Calculated properties

Calculations on an Al atom (bonded to 3 O at 1.74 to 2.04 Å and 1 N at 1.89 Å; 2.0 Å into the amorphous Al2O3 from the electrode's outer plane) in a stack of amorphous Al2O3 layer between (001)-oriented TaN electrodes with PBEsol ΔSCF on r²SCAN geometries (remark: atoms' shifts narrowly missed their lab check; one small model of the interface; the stack has a lower, rebuilt form; the oxide's binding energies are probably too high) yield a core-level Al 2p binding energy (from the Fermi level, calibrated to one measured line) of 75.25 eV. With LAK ΔSCF on r²SCAN geometries, we obtain for an Al atom (bonded to 2 O at 1.88 Å and 4 Mo at 2.66 to 3.09 Å; 2.2 Å into the amorphous Al2O3 from the electrode's outer plane) in a stack of Mo(110)/amorphous Al2O3/Mo(110) stack (remark: atoms' shifts narrowly missed their lab check; one small model of the interface; the stack has a lower, rebuilt form; the oxide's binding energies are probably too high) a core-level Al 2p binding energy (from the Fermi level, calibrated to one measured line) of 73.73 eV. With PBEsol ΔSCF on r²SCAN geometries, we obtain for an Al atom (bonded to 1 O at 1.90 Å and 5 Ti at 2.76 to 3.14 Å; 2.7 Å from the defect's centre; in the electrode's outer plane) at a Ti vacancy (in the electrode's outer plane) in a stack of Ti3AlC–monoclinic HfO2–Ti3AlC junction with all three layers (001)-oriented (remark: atoms' shifts narrowly missed their lab check; one small model of the interface; atoms move off their sites; the stack's own moments are left out) a core-level Al 2p binding energy (from the Fermi level, calibrated to one measured line) of 73.23 eV.